Calculations on the initial uptake of bis(ethylcyclopentadienyl)ruthenium after the inhibitor aniline (100 Pa; a layer with a one-molecule gap in each cell wherever it stays) on bare ruthenium (0001) substrate compared with AlN(0001) whose uppermost Al sites are 75% NH2-capped and 25% NH3-capped (at 10 Pa precursor) with transition-state theory on rev-vdW-DF2//r2SCAN+rVV10 (no better than guessing on published processes) (remark: this method missed its lab check on sticking probabilities; first steps on ideal surfaces, not a film's selectivity; this approach missed its lab check on selectivity; uptake on AlN may be too low; uptake on Ru(0001) may be too high) yield a base-10 logarithm of the uptake rate on Ru(0001) relative to AlN at 150 °C of 37.0, a base-10 logarithm of the uptake rate on Ru(0001) relative to AlN at 250 °C of 30.8 and a base-10 logarithm of the uptake rate on Ru(0001) relative to AlN at 350 °C of 26.5.